First-principles data

scalar-relativistic ωB97M-V predicts that a neutral Ne atom interacting with a neutral Ti atom in vacuum (energies in the center-of-mass system, collision at zero impact parameter, lowest state found) (remark: not checked against measurements) has a minimum interatomic separation R_min in a collision at 1 eV of 1.925 Å, a minimum interatomic separation R_min in a collision at 3 eV of 1.634 Å, a minimum interatomic separation R_min in a collision at 10 eV of 1.360 Å, a minimum interatomic separation R_min in a collision at 30 eV of 1.106 Å, a minimum interatomic separation R_min in a collision at 100 eV of 0.810 Å and a minimum interatomic separation R_min in a collision at 300 eV of 0.589 Å.

PBEsol on rescaled r2SCAN geometries gives a freestanding 1.76 nm thick membrane with (111) surface orientation, made of cubic Rh in Fm-3m (slab of 8 atomic layers, ordered H adlayer (8 atoms/nm²) on the top surface) (remark: not checked against measurements; for the clean film: the relaxation wasn't fully converged) a surface binding energy per adsorbed H atom with respect to ½ H2 (negative if favourable, not ZPE-corrected) of -0.72 eV.

PBE0-D3(BJ)/SMD//B3LYP-D4 predicts that the oxidation of Si(SiH3)(OH)2-SiH3 (a cluster analogue of silicon) at its Si-Si linkage by H2O2 plus HF in aqueous media (3 further explicit waters, etchant at 1 mol/L, its parts already together, an alternative to the lowest path found, multistep oxidation) (remark: this method missed its lab check) has a ΔG‡(25 °C, largest rise from reactants or any earlier minimum) of 74.5 kJ/mol.

r2SCAN+rVV10 predicts that the reaction H* + Br* → HBr(g) (recombinative desorption) at the two atoms of one dimer (Si-H and Ge-Br) on otherwise H-covered Si(001)-2×1 (2.36 nm² cell) (remark: the saddle may be that of another motion) has a d(H–Br) at the TS (bond formed) of 1.42 Å, a transition-state interatomic distance of the Si–H bond broken in the reaction of 4.06 Å, a transition-state interatomic distance of the Ge–Br bond broken in the reaction of 3.01 Å and a lower limit of the transition-state imaginary frequency of 108 cm-1.

PW6B95-D3(BJ)//ωB97X-D3(BJ) predicts that the gas-phase protolysis BCl3 + HN(CH3)2 → BCl2N(CH3)2 + HCl (remark: the same calculation in ωB97M-V missed its lab check on activation energies) has an activation enthalpy at 298 K relative to the separated reactants on the singlet surface of -2.4 kJ/mol.

rev-vdW-DF2//r2SCAN+rVV10 gives the etch step (*O)(*Si)(*SiH)SiF + HF(g) + H2O(g) → (*Si)(*SiH)SiF2···*OH + H2O(g) (HF adding across the Si-O back bond, with H2O as the proton's relay; O inserted in one of its back bonds) on silicon (100) surface in the 2×1 reconstruction with one hydrogen atom at each end of every dimer (cell area 1.18 nm²) (remark: r2SCAN+rVV10 missed its lab check on barriers; a better way to the gas may need less) an overall energy barrier (largest increase from any state to a subsequent one, including desorption) of 1.20 eV.

RPBE gives an isolated Mo adatom on Ir(111) under 1.5% biaxial compressive strain (remark: the same calculation in r2SCAN+rVV10 missed its lab check on metal adatoms) an adatom adsorption energy, E_ads = E(slab+atom) − E(slab) − E(atom) of -4.388 eV.

r2SCAN-D4//ωB97X-D3(BJ) gives the gas-phase ion-pair formation e⁻ + AlMe(OH)2 → AlMe(OH)⁺ + OH⁻ + e⁻ (remark: not checked against measurements) a thermodynamic threshold energy at 0 K of 10.45 eV.

RPBE on r2SCAN+rVV10 geometries gives one Pd atom on free-standing single-layer h-BN with a one-ring hole of six atoms, mono-H-terminated at its 6 rim atoms (remark: the same calculation in r2SCAN+rVV10 missed its lab check) a binding energy at the most stable site, relative to the free atom (positive = bound) of 0.64 eV, an energy at the top of the pass-through barrier, relative to the atom far from the sheet of -0.61 eV, an energy at the most stable site relative to an adatom on the pristine sheet of -0.16 eV and an E_TS for penetration vs. adatom on the pristine sheet of -0.13 eV.

optB88-vdW//r2SCAN+rVV10 predicts that the reaction Hhfac → hfac* + H* (by O-H scission; Hhfac = hexafluoroacetylacetone (enol)) on clean W(110) surface (surface cell area 1.13 nm²) (remark: not checked against measurements) has a reaction energy with the products still adsorbed and the surface annealed, referenced to the separated reactants of -4.46 eV.

transition-state theory with Eckart tunneling on ωB97M-V//ωB97X-D3(BJ) gives the gas-phase silylation CuCl + SiHCl3 → Cu(SiCl3) + HCl (remark: not checked against measurements) a log10 of the per-collision reaction probability at 100 °C in the high-pressure limit of -15.7, a log10 of the per-collision reaction probability at 200 °C in the high-pressure limit of -13.1, a log10 of the per-collision reaction probability at 300 °C in the high-pressure limit of -11.4 and a log10 of the per-collision reaction probability at 400 °C in the high-pressure limit of -10.2.

PW6B95-D3(BJ)//ωB97X-D3(BJ) predicts that an intermediate of the gas-phase abstraction MoO2I2 + SiCl3 → MoO2I + SiCl3I (doublet, with both the old and the new bonds) (remark: not checked against measurements) has a H(298 K) − ΣH(free reactants, 298 K) of -76.7 kJ/mol.

ωB97X-D3(BJ) predicts that the prereaction complex for the ligand exchange SiH2I2(g) + AlCl3(g) → SiHClI2(g) + AlHCl2(g) (singlet spin state) has an aluminum–hydrogen distance for the bond that the reaction forms of 3.37 Å and a Mayer bond order of the Al–H bond formed in the reaction of 0.00.

r2SCAN+rVV10 with HSE06 band edges gives the W_i defect in cubic ZnTe (zinc telluride) in F-43m (remark: a lower state may be missing; spin-orbit coupling matters here, and is left out; less sure for a partly filled d or f shell; a charge may not be stable; an unsure finite-size correction) an E(3+/2+) - E_VBM of 0.24 eV and an E_CBM - E(3+/2+) of 2.08 eV.

HISS gives the N dopant at the O site of amorphous In-Ga-O with cation ratio In:Ga = 1:1 (O position with first-shell Ga at 1.82, 2.01 Å and In at 2.16, 2.20 Å in the undefected host, E_F at the CB minimum, (1/2)N2 and (1/2)O2 as energy references) (remark: a learned potential made the glass; not checked against measurements, and a related check on crystals missed; a single hole may be bound too weakly; one site in one model) a formation energy in charge state 0 of 4.87 eV.

HISS gives Mn on Ge's site in diamond-cubic Ge in Fd-3m (net spin 4 μB at charge -1 and 5 μB at charge -2) a configuration-coordinate difference ΔQ between the q = -1 and q = -2 equilibrium geometries of 1.91 amu^½ Å and a largest atomic displacement between the -1 and -2 charge states of 0.08 Å.